Calculations on a (001) slab of monoclinic Ti3Al7 intermetallic (C2/m, monoclinic) with PET-MAD, on structures that it relaxed and DFT didn't (remark: on (001), next to Al and Ti) yield an energy barrier for dissociating gaseous N2 on the surface from a machine learning force field (MLFF), with structures optimised by the same model of 0.68 eV, a MLIP activation barrier Ea for dissociation of adsorbed N2 at MLIP-optimized geometries of 1.33 eV, an energy of the N2 dissociation transition state, optimised and evaluated with a machine-learned interatomic potential of 0.68 eV and a MLIP energy of adjacent coadsorbed N2 fragments (MLIP-relaxed structures) of -1.80 eV.

Calculations on a (112) slab of tetragonal lanthanum ruthenium zinc phosphide (LaRu2ZnP) (P4/nmm, tetragonal) with PET-MAD, on structures that it relaxed and DFT didn't (remark: on (112), next to La, Ru and Zn) yield an energy barrier for dissociating gaseous N2 on the surface from a machine learning force field (MLFF), with structures optimised by the same model of 1.43 eV, a MLIP activation barrier Ea for dissociation of adsorbed N2 at MLIP-optimized geometries of 2.28 eV, an energy of the N2 dissociation transition state, optimised and evaluated with a machine-learned interatomic potential of 1.43 eV and a MLIP energy of adjacent coadsorbed N2 fragments (MLIP-relaxed structures) of -0.66 eV.